## dissociation of adsorbed N₂H₄ into 2 adsorbed NH₂ on Mo(110) at a Cl precoverage of 8.9 nm⁻², slab area 1.12 × 10⁻¹⁴ cm² per cell
rev-vdW-DF2 results
remark: the layer rearranges into a higher form than its reference, and a lower one may exist
N–N distance at the transition state (breaking bond): 1.87 Å
rigid-slab imaginary frequency at the first-order saddle point, given as a positive number: 486 1/cm
net Bader charge of the adsorbate at the transition state: -0.21 e
zero-point vibrational energy correction to the forward reaction barrier: -0.13 eV